DFT results

formula, space group, system, functional, remark, result
Cd3PI3, Pm, "Si substituting for P, 1 in 4", r²SCAN, -, total spin magnetic moment of the cell 1 Bohr magnetons; highest spin moment of any atom 0.239 Bohr magnetons
MgGa₂GeO₆ (010) surface, C2/c, slab thickness = 10.4 Å, GAM, doubtful: it includes the strain energy of another functional's geometry, E_surf 1.0 J/m2
Co₂Ge₃O₈ (110) surface, C2/m, slab thickness = 14.7 Å, HSE12s, -, EA 4.1 eV
V₂IrCoGe₂, Pm, "Nb_V (site 2 of 8), site fraction 1/16", PET-OMAD-S (machine-learned potential), -, substitutional energy -0.2 eV
W₂VReS₈, Imm2, -, r2SCAN+D3(BJ), -, a 3.139 Å; length of lattice vector b 24.66 Å; unit-cell parameter c 5.447 Å; theoretical density 6.784 g/cm3; mean nearest-neighbour distance 2.373 Å; average distance d_avg from W to the 6 nearest atoms 2.399 Å
Ba₅Au₂Bi, Fmmm, "Rb_Ba (14-fold site), site fraction 1/20", GGA-PBEsol, -, a 12.48 Å; length of lattice vector b 12.47 Å; unit-cell parameter c 15.42 Å; ⟨d⟩ from the doped site to its 14 NNs 3.810 Å; change in average atomic volume 0.867 %
ordered Ga₀.₈Al₀.₂As, I4̄m2, "Ga_Al (q = 0), vs. pure elements, 50 atoms/cell", r2SCAN+D3(BJ), doubtful: it includes the strain energy of another functional's geometry, defect formation energy 0.3 eV
SiSbTe3, R-3, "sheet, 4 layers", optPBE-vdW, -, EA 4.4 eV
Zn₁₁CdS₂Se₁₀, P1, middle impurity pair, GGA-PBEsol, -, computed largest E_g near the Fermi energy 1.290 eV; computed occupied-unoccupied gap 1.290 eV
Nb2SSeTe2, P3m1, "neutral Se vacancy, 24-atom cell, from the pure elements", MACE-MPA-0 (machine-learned potential), doubtful: it includes the strain energy of another functional's geometry, defect formation energy 2.8 eV
La₂BiTe (110) surface, I4₁/amd, slab thickness = 9.2 Å, r2SCAN+SOC, -, D(E) averaged from about 0.2 eV below to about 0.2 eV above E_F 0.605 states/eV per atom
Lu2CAt2, P-3m1, -, r2SCAN+SOC, doubtful: it includes the strain energy of another functional's geometry, ΔE_f -0.9 eV atom⁻¹
ScS, P63/mmc, "(11-20) surface, 3.6 Å film", HSE, doubtful: it includes the strain energy of another functional's geometry, E_surf 0.8 J/m2
L12 Ag₃In (311) surface, -, slab thickness = 6.2 Å, r²SCAN, doubtful, D(E) averaged from about 0.2 eV below to about 0.2 eV above E_F 0.374 states/eV per atom
Sr₄SbBr₅, C2/m, -, r2SCAN0, -, computed largest E_g near the Fermi energy 2.994 eV; computed occupied-unoccupied gap 2.994 eV
ordered Ti₂Sn₀.₅Si₀.₅N, P6̄m2, "C_N, site fraction 1/8", r²SCAN, -, a 3.056 Å; unit-cell parameter c 13.20 Å; ⟨d⟩ from the doped site to its 6 NNs 2.113 Å; change in average atomic volume 0.491 %
TiNb, -, "(110) surface slab, ~10 Å thick", GGA-PBEsol, -, WF 4.7 eV
Ba7Sb4O, C2/m, -, SevenNet-l3i5 (machine-learned potential), -, lowest q = 0 optical phonon frequency ν_opt (minus sign if imaginary) -51.68 cm⁻¹
PbCO₂Cl, C2/m, -, GW (G0W0@HSE06), -, computed largest E_g near the Fermi energy 5.548 eV; computed occupied-unoccupied gap 5.548 eV
WCrB₂ (100) surface, I4₁md, slab thickness = 6.0 Å, r²SCAN, doubtful: it includes the strain energy of another functional's geometry, E_surf 3.9 J/m2
MgYPt2, P4/mmm, "(110) surface, 9.8 Å film", rVV10, -, WF 3.9 eV
AgNi₂AsO₆, R3, "Vac_As (q = 0), vs. pure elements, 40 atoms/cell", r²SCAN, -, defect formation energy 7.5 eV
iron diantimonide (001) surface, Pnnm, slab thickness = 4.7 Å, GGA-PBEsol, -, WF 4.2 eV
ordered In₀.₅Al₀.₅P₀.₅Sb₀.₅ (010) surface, Cc, slab thickness = 4.2 Å, PBEsol+D3(BJ), -, VBM depth below vacuum 5.3 eV